Calculated properties

We ran r²SCAN+rVV10 on Cu2Te (space group #12) (temperature: 40) and found that its four-phonon contribution to the total scattering rate of heat-carrying phonons at 40 K (BTE, r2SCAN) is 0.5 % and its phonon MFP at 50% of cumulative κ_L at 40 K from the Boltzmann transport equation with r2SCAN is 397.0 nm.